When Bi2OS2 [P4/nmm, tetragonal] (temperature: 300, carriers: electrons, doping: 19) is calculated with r²SCAN, the Fröhlich scattering fraction for electrons in the impurity-free crystal at 300 K is 94 %, the intrinsic electron–polar-phonon scattering rate at 300 K is 65.5 per ps, the AMSET n-type conductivity at 300 K for n = 10¹⁹ cm⁻³ is 389 S/cm, the electron deformation potential is 5.2 eV and the high-frequency dielectric constant used as input to AMSET is 13.4.
We ran r2SCAN+rVV10 on the neutral V_Te defect in Ba3Si2Te2 [P2/c, monoclinic] and found that its change in total supercell magnetisation on introducing a vacancy is 0.02 μB.
We ran r²SCAN on InIrO4 (indium iridium oxide) [Cmmm, orthorhombic] and found that its largest local moment is 0.76 μB, its spontaneous magnetization is 0.00 T and its min(E_non-FM) − E_FM is -35 meV per magnetic atom.
When the (10-11) face of hexagonal tungsten monocarbide [P-6m2, hexagonal] is calculated with r²SCAN, the E_surf is 4.05 J m-2. Experiment gives WC (P-6m2) a mean surface energy of 2.8 J/m².
We ran r²SCAN on the (001) face of Sc-Ru-Sn compound Sc2Ru3Sn2 [I4/mmm, tetragonal] and found that its work function Φ is 4.37 eV.
When Lu2MgHfN4 [I4/mmm] is calculated with r²SCAN, the volume is 12.3 Å³/atom.
We ran r2SCAN+rVV10 on BaDyCuTe3 [Cmcm] and found that its formation energy from the elements is -1.48 eV per atom.
When In2GaAlAs4 (indium gallium aluminum arsenide) [P222_1, orthorhombic] is calculated with HSE06, the calculated band-gap energy is 1.16 eV.
When NiNb3F18 (nickel niobium fluoride) [P321, trigonal] is calculated with r2SCAN+rVV10, the calculated density is 4.05 g/cm³, the signed distance to the hull of all other phases (positive above) is 27 meV/atom and the atomisation energy per atom is 4.96 eV per atom.
We ran PBEsol on the (001) surface of Ca4ScGa2AlO10 [P21/c] and found that its E_surf is 1.16 J m-2.
We ran r²SCAN on CsMoS2 (cesium molybdenum sulfide) [P-43m, cubic] and found that its volume is 46.0 Å³/atom.
We ran the study of a defect (r2SCAN, against HSE06's band edges, with one trapped carrier's self-interaction removed) on the Na_Sr defect in Sr3TiGe2O9 [P-3m1, trigonal] and found that its defect formation energy E_f (E_F at midgap, most favorable chemical potentials) is 0.24 eV.
We ran r2SCAN+rVV10 on the (112) face of CuAl2PN4 [I-4, tetragonal] (remark: may be polar) and found that its E_surf is 2.83 J m-2.
We ran r2SCAN+rVV10 on HgAl2O4 (mercury aluminum oxide) [Fd-3m, cubic] and found that its K_0 is 194 GPa.
We ran r²SCAN on Zr2Pd2CuAu3 [P21/m] and found that its calculated density is 12.92 g/cm³, its atomisation energy per atom is 4.82 eV per atom and its electronic DOS g(E_F) is 0.451 per eV per atom.
We ran r²SCAN on NaNiSi2O6 [C2/c, monoclinic] and found that its formation energy from the elements is -2.34 eV per atom.